When In3AuNd (I4mm, tetragonal) (using the NdCuIn3 cell parameters) is calculated with HSE06 hybrid DFT, the calculated Eg is 0.00 eV. When Cu5Ni3 (P4mm, tetragonal) (+2% uniaxial strain parallel to [110]) is calculated with DFT (PBEsol), the calculated Eg is 0.00 eV. We ran HSE06 hybrid DFT on ordered Hf2In0.5Ga0.5 (Cmmm, orthorhombic) (+2.4% uniaxial strain parallel to [010]) and found that its calculated Eg is 0.00 eV. We ran HSE12 on CaCoNiPb2 (P42/mmc) and found that its calculated Eg is 0.00 eV. We ran vdW-DF3-opt2 on ordered ScHf2.5Zr0.5N4 (I4/mmm, tetragonal) and found that its calculated Eg is 0.00 eV. We ran MS2 on Cu2HgSiO4 (Pmn21) and found that its calculated Eg is 0.00 eV. When gamma-Si3N4 (Fd-3m, cubic) (-1.6% uniaxial strain parallel to [110]) is calculated with HSE06 hybrid DFT, the calculated Eg is 4.62 eV. Measurements on unstrained Si3N4 (c (cubic), Fd-3m) find a band gap of 4.8 eV. We ran HSE06+D3 on In2Al5GaTe4S4 (Cm) (+3.6% biaxial strain in the (100) plane) and found that its calculated Eg is 0.96 eV. When C8H2F4Se4 (C2/m, monoclinic) (at 4.5 GPa) is calculated with HSEsol, the calculated Eg is 2.12 eV. We ran DFT (PBEsol) on CoSr2SbO6 (I4/m, tetragonal) (using the Sr2CoBiO6 cell parameters) and found that its calculated Eg is 0.00 eV. We ran AM05 on PdRu3Sc4 (Cmmm, orthorhombic) and found that its calculated Eg is 0.00 eV. We ran r2SCAN+D3(BJ) on Ga4In2Te3S3 (Cm, monoclinic) (sheared by +4.5% between the [010] and [001] axes) and found that its calculated Eg is 1.51 eV.